Relaxed structures from a DFT study of interstitial O near the interface of amorphous Al2O3 on bixbyite In2O3(001)

They can include metastable forms and reference structures, such as a clean host or a free molecule. Learned potentials proposed many of the starting structures, and made any amorphous part.

A periodic cell (Al44In48O139, charge +2), relaxed in r2SCAN:
231
Lattice="10.1571 0 0 0 10.1571 0 0 0 26.5713" pbc="T T T"
O 6.7 4.137 0.068
O 2.268 4.544 0.16
O 3.935 9.367 0.308
In 0.202 4.952 1.032
In 2.665 7.741 0.967
In 0.238 9.799 1.08
In 2.787 2.728 1.215
In 7.976 2.716 1.168
In 5.33 5.42 1.222
In 7.651 7.723 1.205
In 5.305 0.509 1.289
O 9.35 1.239 2.067
O 1.242 6.408 2.1
O 6.352 9.08 2.147
O 4.28 3.971 2.208
O 4.017 6.761 2.32
O 1.751 9.133 2.41
O 8.834 4.162 2.474
O 6.79 6.299 2.516
O 9.119 8.652 2.484
O 3.704 1.289 2.551
O 6.553 1.73 2.597
O 1.416 3.636 2.557
In 2.716 5.217 3.318
In 7.865 0.119 3.352
In 10.037 2.689 3.683
In 0.518 7.741 3.67
In 5.545 7.735 3.689
In 4.97 2.65 3.781
In 2.696 0.135 4.01
In 7.826 5.218 4.063
O 1.396 1.718 4.803
O 6.487 3.67 4.821
O 9.133 6.804 4.796
O 4.029 8.706 4.751
O 8.795 1.281 4.853
O 3.695 4.122 4.887
O 1.76 6.345 4.851
O 6.818 9.182 4.852
O 9.253 4.028 5.246
O 6.354 6.428 5.235
O 1.279 9.11 5.206
O 4.129 1.322 5.276
In 0.185 0.498 6.229
In 2.722 2.701 6.237
In 7.815 2.698 6.24
In 5.255 4.897 6.25
In 0.183 5.582 6.234
In 2.701 7.771 6.225
In 7.784 7.776 6.223
In 5.259 9.96 6.222
O 6.369 1.364 7.173
O 1.301 4.047 7.202
O 4.126 6.438 7.192
O 9.211 9.121 7.173
O 3.665 9.209 7.539
O 1.744 1.282 7.569
O 9.148 1.729 7.637
O 6.831 4.127 7.556
O 8.758 6.357 7.552
O 1.361 6.818 7.637
O 6.437 8.748 7.625
O 4.056 3.665 7.664
In 7.778 0.17 8.407
In 2.71 5.244 8.44
In 0.521 2.711 8.767
In 5.598 2.707 8.78
In 4.884 7.801 8.758
In 9.972 7.787 8.765
In 2.7 0.176 9.105
In 7.787 5.256 9.1
O 6.435 6.834 9.841
O 6.813 1.289 9.939
O 4.031 1.752 9.931
O 9.136 3.676 9.867
O 1.346 8.771 9.879
O 8.741 9.219 9.938
O 1.732 4.138 9.988
O 3.652 6.393 9.964
O 1.27 1.374 10.349
O 6.379 4.075 10.308
O 9.207 6.447 10.334
O 4.105 9.165 10.315
In 5.207 0.549 11.322
In 7.805 2.726 11.276
In 0.158 4.894 11.305
In 5.261 5.621 11.283
In 2.689 7.837 11.293
In 7.739 7.803 11.283
In 0.134 10.01 11.301
In 2.687 2.696 11.352
O 4.14 4.059 12.189
O 6.294 9.15 12.227
O 1.248 6.449 12.331
O 9.201 1.39 12.369
O 6.433 1.831 12.627
O 8.773 4.137 12.644
O 6.799 6.383 12.619
O 9.103 8.78 12.65
O 4.03 6.904 12.684
O 1.689 9.21 12.659
O 1.385 3.672 12.782
O 3.624 1.338 12.857
In 7.69 0.16 13.414
In 2.744 5.304 13.395
In 4.933 2.784 13.831
In 0.418 7.753 13.797
In 9.998 2.752 13.924
In 5.493 7.801 13.914
In 7.881 5.329 14.15
In 2.544 0.101 14.278
O 3.974 4.428 14.851
O 8.909 7.019 14.873
O 6.957 9.007 14.871
O 6.7 3.625 15.044
O 4.145 9.104 15.015
O 1.053 1.431 15.109
O 8.664 1.166 15.181
O 5.784 1.31 15.203
O 2.06 6.308 15.235
O 6.163 6.26 15.291
O 9.33 4.18 15.359
O 1.098 8.93 15.444
Al 7.251 2.062 15.774
Al 7.935 8.079 15.938
Al 4.747 0.222 16.087
Al 10.103 0.197 16.072
Al 5.927 4.774 16.183
O 3.322 1.234 16.331
Al 3.052 4.981 16.293
O 1.618 3.9 16.397
Al 1.645 7.37 16.648
Al 0.069 4.805 16.723
Al 1.875 2.126 16.78
O 9.086 9.083 16.874
O 4.602 4.127 17.173
O 0.091 6.541 17.201
O 7.394 4.912 17.341
O 7.032 7.683 17.404
O 0.529 1.129 17.545
O 7.324 2.131 17.546
O 2.907 6.209 17.605
O 5.609 10.007 17.551
O 1.35 8.557 18.005
O 9.773 4.01 18.337
Al 9.748 8.116 18.31
Al 7.995 3.567 18.384
Al 7.419 6.31 18.397
O 2.378 2.858 18.525
Al 5.804 8.435 18.524
Al 4.11 3.251 18.602
Al 6.509 0.903 18.703
O 4.106 8.134 18.875
Al 0.335 0.748 19.252
Al 3.672 6.395 19.292
O 5.96 6.561 19.306
Al 2.522 8.761 19.282
O 5.102 1.964 19.443
O 8.747 6.917 19.447
O 3.042 0.401 19.488
Al 1.047 3.617 19.461
O 9.454 9.507 19.558
O 6.971 4.036 19.732
O 4.171 4.611 19.717
O 6.63 9.487 19.683
O 7.698 1.478 20.015
O 2.151 7.238 20.123
O 1.739 0.018 20.154
O 0.157 2.252 20.2
Al 5.862 5.341 20.63
O 1.781 4.704 20.667
Al 8.075 9.883 20.704
Al 4.123 1.048 20.849
Al 6.518 2.63 20.87
O 4.335 6.347 21.236
Al 8.451 6.811 21.248
Al 3.602 4.23 21.488
Al 1.5 6.312 21.461
O 3.123 2.401 21.571
Al 9.284 2.316 21.678
O 5.665 1.226 21.771
O 5.421 3.941 21.777
O 7.165 5.768 21.819
O 7.834 8.405 21.82
O 3.754 9.515 21.792
O 9.111 0.564 22.048
O 9.941 6.151 21.982
O 7.773 3.047 22.083
Al 3.957 7.749 22.206
O 0.194 3.388 22.657
O 2.307 7.322 22.752
Al 1.896 2.798 22.933
O 1.448 0.949 23.009
Al 6.832 4.231 23.084
O 2.811 4.473 23.076
Al 2.911 0.007 23.188
Al 10.115 0.057 23.411
Al 9.864 4.974 23.405
Al 6.96 8.319 23.38
Al 5.743 1.175 23.508
O 5.216 7.818 23.518
O 0.051 8.543 23.959
O 6.91 10.025 24.042
O 4.114 0.89 24.132
O 6.176 2.735 24.158
O 8.301 4.707 24.158
O 5.885 5.329 24.279
O 0.85 5.8 24.521
O 7.867 7.315 24.485
Al 1.711 7.638 24.489
O 2.529 9.261 24.61
O 1.764 3.011 24.712
O 9.494 1.036 24.826
Al 2.461 4.797 24.907
Al 4.89 6.676 24.912
O 3.159 6.704 25.272
Al 7.925 0.38 25.425
Al 7.43 5.692 25.413
Al 9.398 7.755 25.411
Al 0.53 2.165 25.601
O 4.279 4.475 25.597
Al 3.259 0.379 25.738
Al 5.502 3.075 25.734
O 6.026 6.799 26.327
O 0.89 8.011 26.29
O 8.59 9.155 26.342
O 6.913 1.349 26.452
O 4.297 1.904 26.471
O 1.642 1.072 26.558
O 9.722 3.247 26.557
O 8.809 6.32 26.565

A periodic cell (Al44In48O139), relaxed in r2SCAN:
231
Lattice="10.1571 0 0 0 10.1571 0 0 0 26.5713" pbc="T T T"
O 9.552 3.244 0.013
O 6.43 4.032 0.134
O 1.928 4.529 0.287
O 3.85 9.489 0.35
In 2.653 7.785 0.957
In 7.833 2.705 1.122
In 0.048 4.972 1.103
In 7.587 7.769 1.145
In 0.19 9.845 1.064
In 5.265 0.583 1.25
In 2.675 2.794 1.246
In 5.325 5.451 1.269
O 9.291 1.252 2.091
O 1.174 6.452 2.144
O 6.288 9.107 2.132
O 4.172 4.047 2.232
O 3.985 6.807 2.337
O 1.698 9.187 2.412
O 3.64 1.35 2.548
O 8.705 4.141 2.49
O 6.776 6.352 2.526
O 9.056 8.671 2.47
O 6.479 1.749 2.627
O 1.341 3.647 2.688
In 7.807 0.131 3.325
In 2.634 5.256 3.32
In 9.953 2.678 3.688
In 0.463 7.777 3.657
In 5.505 7.771 3.675
In 4.896 2.691 3.767
In 2.648 0.163 3.997
In 7.773 5.235 4.07
O 1.334 1.712 4.833
O 6.428 3.685 4.83
O 9.093 6.818 4.802
O 3.989 8.734 4.757
O 8.726 1.275 4.869
O 3.641 4.149 4.909
O 1.716 6.368 4.882
O 6.778 9.197 4.854
O 6.306 6.447 5.239
O 1.239 9.118 5.212
O 4.087 1.342 5.278
O 9.194 4.039 5.263
In 0.145 0.503 6.228
In 2.675 2.712 6.23
In 7.767 2.702 6.237
In 5.211 4.904 6.247
In 0.149 5.591 6.226
In 2.663 7.784 6.221
In 7.747 7.786 6.215
In 5.219 9.974 6.213
O 6.331 1.367 7.184
O 1.261 4.053 7.205
O 4.092 6.446 7.195
O 9.178 9.123 7.175
O 3.638 9.21 7.542
O 1.715 1.282 7.582
O 9.112 1.733 7.642
O 6.794 4.133 7.559
O 8.726 6.366 7.551
O 1.333 6.821 7.649
O 6.406 8.757 7.624
O 4.021 3.666 7.675
In 7.751 0.169 8.408
In 2.68 5.247 8.438
In 0.502 2.703 8.767
In 5.571 2.709 8.783
In 4.866 7.795 8.754
In 9.949 7.79 8.764
In 2.682 0.169 9.108
In 7.774 5.25 9.095
O 6.423 6.83 9.834
O 6.796 1.286 9.945
O 4.021 1.732 9.927
O 9.12 3.667 9.864
O 1.335 8.761 9.884
O 8.727 9.217 9.935
O 1.72 4.125 9.981
O 3.641 6.383 9.96
O 6.378 4.066 10.305
O 9.2 6.436 10.329
O 4.098 9.155 10.314
O 1.259 1.366 10.357
In 5.203 0.532 11.331
In 2.692 2.679 11.348
In 7.797 2.713 11.283
In 0.148 4.878 11.3
In 5.261 5.609 11.281
In 2.693 7.822 11.296
In 7.736 7.794 11.283
In 0.129 9.999 11.307
O 4.153 4.03 12.158
O 6.296 9.135 12.233
O 1.25 6.429 12.317
O 9.19 1.374 12.373
O 6.436 1.815 12.638
O 8.769 4.118 12.639
O 6.817 6.362 12.607
O 9.11 8.769 12.64
O 1.372 3.649 12.749
O 4.045 6.877 12.677
O 1.699 9.191 12.657
O 3.645 1.304 12.844
In 7.687 0.133 13.434
In 2.749 5.267 13.365
In 0.421 7.731 13.786
In 4.949 2.737 13.866
In 10.012 2.73 13.926
In 5.536 7.735 13.931
In 7.896 5.307 14.157
In 2.59 0.059 14.279
O 3.874 4.276 14.795
O 8.936 6.991 14.853
O 6.994 8.96 14.886
O 4.182 9.031 14.995
O 1.091 1.402 15.067
O 6.753 3.564 15.096
O 8.711 1.122 15.192
O 5.838 1.241 15.217
O 2.135 6.285 15.205
O 9.374 4.173 15.342
O 6.136 6.141 15.26
O 1.131 8.893 15.434
Al 7.294 1.998 15.8
Al 8.027 8.073 15.94
Al 4.811 0.124 16.082
Al 0.01 0.172 16.08
O 3.375 1.155 16.253
Al 6.062 4.732 16.265
Al 3.088 4.927 16.26
O 1.647 3.86 16.37
Al 1.69 7.321 16.618
Al 1.95 2.09 16.723
Al 0.115 4.776 16.725
O 9.158 9.067 16.915
O 4.659 4.08 17.116
O 0.133 6.524 17.173
O 7.099 7.581 17.346
O 7.495 4.85 17.402
O 0.671 1.061 17.514
O 7.4 2.031 17.572
O 2.88 6.142 17.585
O 5.616 9.87 17.57
O 1.49 8.495 17.999
O 9.842 3.982 18.313
Al 9.896 8.122 18.341
O 2.483 2.777 18.445
Al 8.102 3.464 18.416
Al 7.644 6.305 18.385
Al 4.203 3.184 18.556
Al 5.885 8.261 18.557
Al 6.58 0.777 18.693
O 4.174 7.977 18.974
Al 0.741 0.71 19.259
O 5.082 1.776 19.337
Al 2.63 8.72 19.305
Al 3.297 6.189 19.361
O 6.265 6.572 19.397
O 8.938 6.944 19.445
Al 1.167 3.537 19.465
O 4.323 4.569 19.644
O 6.85 9.361 19.581
O 9.762 9.511 19.602
O 2.495 0.268 19.721
O 6.997 3.859 19.727
O 0.023 2.187 20.005
O 7.693 1.377 20.1
O 1.895 5.028 20.134
O 2.157 7.402 20.337
Al 6.013 5.277 20.56
Al 4.047 0.865 20.672
Al 8.257 9.798 20.663
Al 6.473 2.526 20.902
O 1.953 2.537 21.033
Al 8.567 6.781 21.237
O 4.306 6.23 21.25
O 3.395 2.476 21.359
Al 3.779 4.378 21.439
Al 9.159 2.239 21.511
Al 1.639 6.199 21.599
O 5.531 1.184 21.73
O 7.346 5.642 21.733
O 5.479 3.94 21.783
O 7.89 8.357 21.8
O 3.735 9.489 21.769
O 9.213 0.516 22.013
O 10.05 6.147 22.004
O 7.679 2.865 22.16
Al 3.971 7.709 22.184
O 10.139 3.434 22.478
O 2.462 4.62 22.614
Al 1.636 2.931 22.811
O 2.4 7.311 22.875
O 1.517 1.034 23.039
Al 6.92 4.215 23.103
Al 2.956 0.034 23.2
Al 6.934 8.297 23.342
Al 0.018 0.107 23.422
Al 9.895 4.994 23.409
Al 5.749 1.199 23.478
O 5.204 7.753 23.484
O 0.112 8.597 23.962
O 6.905 10.027 23.977
O 4.13 0.934 24.131
O 6.133 2.746 24.183
O 8.395 4.676 24.202
O 6.094 5.403 24.158
O 7.942 7.381 24.437
Al 1.746 7.725 24.534
O 1.531 3.249 24.585
O 0.814 5.918 24.566
O 2.518 9.351 24.637
O 9.469 1.076 24.792
Al 4.801 6.369 24.881
Al 2.277 4.912 25.185
O 4.056 4.591 25.262
Al 7.453 5.813 25.268
Al 7.913 0.357 25.382
Al 9.445 7.774 25.395
O 3.107 6.817 25.464
Al 0.425 2.283 25.585
Al 5.221 3.289 25.576
Al 3.218 0.486 25.744
O 5.994 6.74 26.283
O 0.869 8.102 26.331
O 8.599 9.152 26.308
O 4.189 2.025 26.437
O 1.577 1.2 26.506
O 6.924 1.173 26.524
O 8.769 6.352 26.552

A periodic cell (Al44In48O139, charge -1, net moment 1 μB), relaxed in r2SCAN:
231
Lattice="10.1571 0 0 0 10.1571 0 0 0 26.5713" pbc="T T T"
O 8.795 6.37 0.025
O 6.63 4.154 0.056
O 3.883 9.527 0.282
O 2.074 4.799 0.509
In 7.971 2.726 1.017
In 2.654 7.861 0.971
In 0.207 9.91 1.029
In 0.075 4.996 1.072
In 5.28 0.629 1.21
In 2.699 2.837 1.164
In 5.276 5.462 1.178
In 7.583 7.794 1.168
O 9.312 1.281 2.076
O 6.263 9.136 2.139
O 4.22 4.054 2.221
O 1.112 6.497 2.201
O 3.968 6.831 2.311
O 1.696 9.237 2.42
O 3.657 1.371 2.519
O 8.749 4.145 2.453
O 6.745 6.344 2.506
O 9.042 8.723 2.496
O 6.515 1.788 2.59
O 1.383 3.608 2.683
In 7.789 0.164 3.3
In 2.619 5.267 3.253
In 5.497 7.768 3.645
In 4.914 2.697 3.724
In 9.973 2.68 3.66
In 0.442 7.817 3.661
In 2.667 0.184 3.969
In 7.77 5.228 4.017
O 3.991 8.732 4.747
O 1.335 1.702 4.83
O 6.438 3.682 4.817
O 9.085 6.808 4.795
O 8.737 1.273 4.857
O 3.641 4.151 4.883
O 1.726 6.354 4.881
O 6.78 9.199 4.85
O 9.193 4.034 5.236
O 6.301 6.442 5.223
O 1.251 9.116 5.218
O 4.101 1.343 5.262
In 0.146 0.492 6.208
In 2.679 2.71 6.191
In 7.773 2.692 6.207
In 5.208 4.892 6.209
In 0.156 5.579 6.189
In 2.669 7.766 6.195
In 7.742 7.772 6.187
In 5.222 9.961 6.187
O 6.34 1.346 7.165
O 1.253 4.034 7.188
O 4.097 6.427 7.189
O 9.181 9.106 7.168
O 6.789 4.111 7.543
O 8.726 6.347 7.539
O 3.647 9.186 7.53
O 1.722 1.268 7.569
O 9.109 1.713 7.632
O 1.338 6.799 7.64
O 6.411 8.734 7.62
O 4.018 3.649 7.653
In 7.757 0.141 8.389
In 2.676 5.222 8.408
In 0.507 2.673 8.744
In 5.563 2.678 8.744
In 4.874 7.766 8.732
In 9.946 7.758 8.739
In 2.679 0.136 9.083
In 7.775 5.219 9.068
O 9.117 3.634 9.844
O 6.422 6.794 9.839
O 6.779 1.246 9.918
O 4.019 1.698 9.899
O 3.65 6.336 9.947
O 1.336 8.718 9.866
O 8.725 9.177 9.936
O 1.723 4.092 9.96
O 1.256 1.32 10.346
O 6.371 4.032 10.281
O 9.202 6.399 10.318
O 4.098 9.114 10.297
In 7.775 2.67 11.241
In 5.201 0.494 11.306
In 2.69 2.638 11.32
In 0.144 4.833 11.277
In 5.265 5.565 11.269
In 7.743 7.749 11.273
In 2.703 7.761 11.263
In 0.138 9.935 11.296
O 4.15 3.991 12.15
O 6.296 9.091 12.218
O 9.138 1.296 12.279
O 1.252 6.367 12.317
O 6.423 1.787 12.62
O 8.758 4.066 12.616
O 6.842 6.313 12.621
O 1.721 9.102 12.621
O 1.36 3.603 12.713
O 4.054 6.822 12.669
O 9.122 8.678 12.666
O 3.647 1.247 12.798
In 7.674 0.095 13.411
In 2.749 5.208 13.364
In 9.998 2.61 13.829
In 4.914 2.686 13.848
In 0.467 7.687 13.774
In 5.534 7.682 13.927
In 7.865 5.204 14.158
In 2.6 10.145 14.235
O 0.962 1.124 14.738
O 3.808 4.176 14.806
O 7.07 8.834 14.822
O 9.009 6.873 15.013
O 4.199 9 14.984
O 8.62 1.071 15.146
O 6.667 3.543 15.084
O 5.798 1.177 15.181
O 2.17 6.218 15.218
O 9.284 3.953 15.303
O 6.154 6.104 15.268
O 1.108 8.739 15.475
Al 7.242 1.98 15.76
Al 10.147 0.177 16.022
Al 8.021 8.05 16.005
Al 4.759 0.109 16.093
O 3.304 1.108 16.245
Al 6.066 4.716 16.308
Al 3.017 4.859 16.267
O 1.615 3.71 16.374
Al 1.574 7.229 16.628
Al 0.022 4.461 16.698
Al 1.962 2.002 16.947
O 0 6.26 16.9
O 9.115 9.088 16.947
O 4.624 4.122 17.141
O 0.56 1.113 17.365
O 7.521 4.833 17.421
O 7.066 7.582 17.369
O 7.229 2.079 17.515
O 2.69 6.024 17.649
O 5.583 9.886 17.575
O 1.334 8.37 18.045
O 9.78 3.817 18.384
Al 7.652 6.307 18.415
O 2.485 2.789 18.54
Al 7.99 3.368 18.516
Al 9.778 8.495 18.52
Al 4.196 3.239 18.598
Al 5.869 8.297 18.588
Al 6.478 0.852 18.696
O 4.121 7.943 18.811
Al 2.601 8.704 19.246
O 5 1.829 19.373
Al 3.323 6.221 19.389
O 6.273 6.651 19.412
O 8.954 7.071 19.42
Al 1.106 3.505 19.456
O 6.808 9.474 19.618
O 2.575 0.241 19.747
O 6.904 4.015 19.73
O 4.26 4.601 19.692
O 9.711 9.674 19.831
O 7.691 1.587 19.936
O 1.846 4.869 20.299
O 2.141 7.344 20.278
Al 0.925 0.499 20.462
O 0.407 2.226 20.49
Al 5.935 5.445 20.653
Al 4.059 0.992 20.821
Al 8.143 10.015 20.765
Al 6.562 2.682 20.937
O 4.362 6.407 21.18
Al 8.59 6.911 21.273
Al 3.711 4.197 21.429
O 3.119 2.42 21.638
Al 1.687 6.215 21.641
O 5.674 1.306 21.731
O 5.471 4.022 21.803
O 7.319 5.809 21.768
O 7.891 8.485 21.84
O 3.908 9.585 21.832
Al 9.38 2.465 21.863
O 10.066 6.225 22.041
O 1.298 9.943 22.012
O 9.059 0.737 22.132
O 7.83 3.147 22.086
Al 4.009 7.817 22.231
O 2.622 4.761 22.695
O 0.231 3.593 22.762
O 2.425 7.363 22.857
Al 2.725 0.154 23.078
Al 1.942 3.096 23.094
Al 6.942 4.345 23.111
Al 0.084 0.103 23.378
Al 6.949 8.329 23.396
Al 5.692 1.223 23.497
Al 9.936 5.162 23.526
O 5.23 7.776 23.543
O 1.403 1.445 23.69
O 4.038 1.019 24.044
O 0.068 8.609 24.035
O 6.839 10.047 24.023
O 6.155 2.792 24.143
O 8.409 4.751 24.221
O 6.08 5.43 24.206
O 7.941 7.381 24.478
Al 1.734 7.806 24.487
O 2.504 9.405 24.562
O 0.83 6.056 24.677
O 9.433 1.044 24.83
O 1.832 3.502 24.843
Al 4.862 6.5 24.916
Al 7.913 0.353 25.386
Al 0.599 2.232 25.376
Al 2.399 5.123 25.395
Al 7.449 5.796 25.36
O 3.131 6.906 25.433
Al 9.453 7.786 25.442
Al 5.338 3.365 25.589
O 4.209 4.755 25.613
Al 3.234 0.512 25.654
O 6.037 6.84 26.317
O 4.277 2.089 26.406
O 0.884 8.19 26.391
O 8.57 9.154 26.351
O 1.664 1.227 26.507
O 6.945 1.232 26.507
O 9.751 3.228 26.498

A periodic cell (Al44In48O139, charge -2), relaxed in r2SCAN:
231
Lattice="10.1571 0 0 0 10.1571 0 0 0 26.5713" pbc="T T T"
O 6.643 4.194 0.063
O 8.835 6.371 0.069
O 3.815 9.637 0.218
O 2.064 4.834 0.471
In 0.214 10.037 0.91
In 7.978 2.762 1.009
In 2.673 7.941 0.998
In 0.093 5.039 1.119
In 5.269 0.671 1.163
In 2.718 2.913 1.157
In 5.289 5.517 1.193
In 7.593 7.809 1.206
O 9.323 1.337 2.051
O 6.229 9.171 2.126
O 4.225 4.108 2.215
O 1.149 6.563 2.201
O 3.98 6.884 2.326
O 1.667 9.335 2.375
O 3.664 1.425 2.489
O 8.742 4.176 2.467
O 6.746 6.373 2.529
O 9.03 8.782 2.503
O 6.505 1.826 2.576
O 1.377 3.686 2.681
In 7.778 0.207 3.281
In 2.63 5.324 3.278
In 0.427 7.882 3.642
In 4.917 2.731 3.718
In 9.973 2.721 3.658
In 5.499 7.815 3.661
In 2.66 0.231 3.947
In 7.767 5.256 4.037
O 3.974 8.773 4.739
O 8.731 1.31 4.839
O 1.333 1.743 4.816
O 6.432 3.712 4.818
O 9.083 6.843 4.784
O 6.773 9.237 4.844
O 3.641 4.182 4.878
O 1.715 6.399 4.883
O 4.093 1.376 5.244
O 9.187 4.064 5.243
O 6.293 6.474 5.231
O 1.247 9.159 5.194
In 0.136 0.522 6.199
In 2.672 2.737 6.194
In 7.764 2.716 6.211
In 5.202 4.921 6.221
In 0.147 5.615 6.193
In 2.655 7.803 6.199
In 7.738 7.804 6.189
In 5.208 9.991 6.189
O 6.329 1.371 7.159
O 1.245 4.059 7.179
O 4.079 6.453 7.183
O 9.176 9.131 7.155
O 6.777 4.131 7.54
O 8.71 6.368 7.531
O 3.635 9.214 7.525
O 1.713 1.288 7.557
O 9.1 1.732 7.619
O 4.01 3.671 7.65
O 1.323 6.827 7.637
O 6.395 8.759 7.611
In 7.747 0.159 8.394
In 2.659 5.241 8.416
In 0.495 2.689 8.747
In 4.862 7.783 8.74
In 5.546 2.692 8.756
In 9.926 7.776 8.751
In 2.657 0.145 9.089
In 7.758 5.235 9.074
O 9.093 3.637 9.832
O 6.407 6.805 9.827
O 6.76 1.257 9.915
O 4 1.701 9.894
O 3.637 6.35 9.94
O 1.322 8.731 9.864
O 8.706 9.184 9.922
O 1.706 4.093 9.952
O 1.233 1.323 10.338
O 6.351 4.04 10.276
O 9.18 6.403 10.309
O 4.077 9.119 10.294
In 5.179 0.491 11.32
In 2.67 2.628 11.333
In 7.754 2.676 11.257
In 0.114 4.827 11.282
In 5.24 5.569 11.279
In 7.725 7.75 11.291
In 2.68 7.764 11.277
In 0.123 9.942 11.319
O 4.126 3.983 12.14
O 6.277 9.087 12.218
O 9.115 1.309 12.287
O 1.233 6.364 12.266
O 6.399 1.778 12.621
O 8.725 4.071 12.606
O 6.795 6.305 12.603
O 9.108 8.707 12.638
O 1.692 9.081 12.636
O 1.327 3.588 12.703
O 4.024 6.816 12.677
O 3.623 1.228 12.797
In 2.709 5.201 13.348
In 7.657 0.077 13.429
In 0.419 7.625 13.794
In 9.973 2.606 13.855
In 4.898 2.659 13.865
In 5.531 7.654 13.953
In 7.847 5.211 14.173
In 2.582 10.097 14.26
O 0.938 1.089 14.725
O 3.772 4.145 14.783
O 8.889 6.916 14.813
O 6.996 8.883 14.881
O 4.178 8.949 14.982
O 6.65 3.508 15.105
O 5.764 1.15 15.188
O 8.605 1.062 15.162
O 1.977 6.119 15.166
O 9.287 3.971 15.291
O 6.078 6.042 15.263
O 1.09 8.692 15.501
Al 7.206 1.94 15.779
Al 8.054 8.021 15.94
Al 10.148 0.135 16.017
Al 4.765 0.038 16.102
O 3.296 1.043 16.214
Al 2.968 4.786 16.219
Al 6.043 4.678 16.342
O 1.586 3.649 16.404
Al 10.153 4.481 16.717
Al 1.458 7.126 16.664
Al 1.969 1.937 16.945
O 9.148 9.043 16.95
O 10.115 6.194 17.114
O 4.601 4.045 17.171
O 7.117 7.512 17.314
O 0.592 1.019 17.375
O 7.504 4.767 17.438
O 7.179 2.008 17.533
O 2.762 6.02 17.495
O 5.55 9.809 17.611
O 1.448 8.274 18.159
O 9.723 3.632 18.316
Al 7.886 6.293 18.311
O 2.482 2.686 18.545
Al 7.972 3.29 18.501
Al 9.876 8.515 18.524
Al 5.972 8.196 18.591
Al 6.462 0.782 18.728
Al 4.168 3.192 18.659
O 4.224 7.775 18.853
Al 3.233 6.085 19.197
Al 2.754 8.64 19.341
O 4.992 1.78 19.403
Al 1.028 3.379 19.357
O 6.527 6.589 19.434
O 9.061 7.126 19.425
O 6.915 9.407 19.579
O 4.173 4.598 19.738
O 2.631 0.185 19.824
O 6.998 3.935 19.797
O 7.721 1.51 19.947
O 1.583 4.958 19.861
O 9.825 9.644 19.888
O 2.441 7.221 20.457
Al 1 0.479 20.563
O 0.511 2.198 20.577
Al 6.241 5.411 20.693
Al 8.231 10.016 20.782
Al 4.116 1.022 20.895
Al 6.762 2.61 21.036
Al 8.643 7.007 21.203
Al 1.501 5.939 21.317
O 4.766 6.213 21.447
Al 4.035 4.377 21.556
O 3.252 2.609 21.738
O 4.16 9.45 21.663
O 5.745 1.299 21.779
O 7.603 5.732 21.818
O 7.871 8.488 21.832
O 5.724 3.968 21.855
O 0.005 6.563 22.018
Al 9.649 2.425 22.126
O 9.181 0.638 22.167
O 8.012 3.012 22.234
Al 4.237 7.692 22.169
O 1.521 10.132 22.155
O 0.335 4.079 22.385
O 2.64 5.011 22.433
Al 1.923 3.326 22.908
Al 7.115 4.3 23.144
O 2.766 7.903 23.124
Al 2.983 9.724 23.064
Al 9.941 5.419 23.435
Al 7.066 8.333 23.423
Al 0.273 0.132 23.521
Al 5.763 1.157 23.53
O 0.741 1.969 23.467
O 5.377 7.769 23.598
O 4.132 0.684 24.011
O 0.031 8.585 24.03
O 6.949 10.033 24.062
O 6.178 2.732 24.18
O 8.555 4.742 24.259
O 6.165 5.344 24.259
O 8.008 7.303 24.48
O 0.91 6.174 24.64
Al 1.722 7.956 24.61
O 2.048 9.833 24.622
O 1.923 3.63 24.687
Al 4.944 6.543 24.925
O 9.56 0.939 25.134
Al 0.559 2.416 25.317
Al 7.957 0.327 25.45
Al 2.407 5.232 25.388
Al 7.525 5.75 25.406
Al 5.36 3.481 25.521
O 3.175 7.04 25.524
Al 9.461 7.78 25.463
Al 3.198 0.68 25.616
O 4.211 4.865 25.562
O 4.287 2.18 26.31
O 6.091 6.855 26.335
O 0.89 8.24 26.397
O 8.537 9.089 26.381
O 6.979 1.22 26.546
O 1.687 1.47 26.477
O 9.726 3.353 26.473
